Simulation summary

According to r2SCAN+rVV10, C1 F2 O3 S2 (P3₁21) has a lattice energy (E_latt) of 98.1 kJ/mol and an E_latt (no dispersion correction) of 51.8 kJ/mol.